DFT-HSE06 gives the Cd_Sn defect in cassiterite (SnO₂) (charge +1, spin 3/2, about C1 symmetry, nucleus: Sn with 6 O at 2.06 to 2.07 Å, 3.92 Å from the atom with the most spin, mean of 2 alike) (remark: the isotropic part lacks core polarization) an isotropic component of the tin-119 hyperfine tensor of 46.8 MHz and an axial component b of the tin-119 hyperfine tensor (A∥ = A_iso + 2b) of -0.88 MHz.
DD-PBE0 on HSE06 geometries gives the (Sn_Hf + Ta_Hf) complex in monoclinic HfO₂ [P2₁/c] (charge 0, spin 1/2, about C1 symmetry, nucleus: Sn with 7 O at 2.05 to 2.44 Å, part of the defect and with the most spin) (remark: this charge is never the stable one; the isotropic part lacks core polarization) an isotropic component of the tin-119 hyperfine tensor of -23957 MHz and an axial component b of the tin-119 hyperfine tensor (A∥ = A_iso + 2b) of -58.7 MHz.
PBEsol on HSE06 geometries gives the (Sn_Si + Cuᵢ) complex in quartz (SiO₂) [P3₂21] (charge +2, spin 1/2, about C1 symmetry, nucleus: Sn with 4 O at 1.86 to 2.00 Å, part of the defect, 2.98 Å from the atom with the most spin) (remark: the isotropic part lacks core polarization) an isotropic component of the tin-119 hyperfine tensor of 52.0 MHz and an axial component b of the tin-119 hyperfine tensor (A∥ = A_iso + 2b) of -2.85 MHz.
PBEsol on HSE06 geometries gives the (S_Si + Sn_Si) complex in diamond cubic Si [Fd-3m] (charge +1, spin 1/2, about C3v symmetry, nucleus: Sn with 3 Si at 2.53 Å and 1 S at 2.65 Å, part of the defect, 4.03 Å from the atom with the most spin) (remark: probably depends on the cell's size; the isotropic part lacks core polarization) an isotropic component of the tin-119 hyperfine tensor of -11.9 MHz and an axial component b of the tin-119 hyperfine tensor (A∥ = A_iso + 2b) of -51.4 MHz.
DD-PBE0 on HSE06 geometries gives the (O_C + Sn_C) complex in diamond (C) (charge +1, spin 1/2, about Cs symmetry, nucleus: Sn with 1 O at 1.88 Å and 5 C at 1.88 to 2.58 Å, part of the defect, 2.61 Å from the atom with the most spin) (remark: the isotropic part lacks core polarization) an isotropic component of the tin-119 hyperfine tensor of 113 MHz and an axial component b of the tin-119 hyperfine tensor (A∥ = A_iso + 2b) of -15.1 MHz.
DFT-HSE06 predicts that the Sn_Hf defect in hafnon (HfSiO₄) (charge -1, spin 1/2, about D2d symmetry, nucleus: Sn with 8 O at 2.20 to 2.40 Å, part of the defect and with the most spin) (remark: this charge is never the stable one; the isotropic part lacks core polarization) has an isotropic component of the tin-119 hyperfine tensor of -32791 MHz and an axial component b of the tin-119 hyperfine tensor (A∥ = A_iso + 2b) of -7.25 MHz.
PBEsol on HSE06 geometries predicts that the (Sn_In + Va_P) complex in ZB InP (charge +1, spin 1/2, about Cs symmetry, nucleus: Sn with 3 P at 2.61 Å, part of the defect, 3.85 Å from the atom with the most spin) (remark: this charge is never the stable one; the isotropic part lacks core polarization) has an isotropic component of the tin-119 hyperfine tensor of -4581 MHz and an axial component b of the tin-119 hyperfine tensor (A∥ = A_iso + 2b) of -37.8 MHz.
PBEsol on HSE06 geometries predicts that the (Sn_Ge + Hᵢ) complex in zinc-blende Si₀.₅Ge₀.₅ [F-43m] (an ordered alloy, charge 0, spin 1/2, about C3v symmetry, nucleus: Sn with 4 Si at 2.55 to 2.85 Å, part of the defect and with the most spin) (remark: this charge is never the stable one; sensitive to the k-mesh; rough, as it's sensitive to the k-mesh; the isotropic part lacks core polarization) has an isotropic component of the tin-119 hyperfine tensor of -748 MHz and an axial component b of the tin-119 hyperfine tensor (A∥ = A_iso + 2b) of -126 MHz.